* β-Si3N4, carbon–titanium defect pair (C_Si–Ti_Si), C1 geometry, q = +1: HSE06 at r2SCAN's lattice average distance between the defect C atom and 3 neighboring N atoms 1.375 angstrom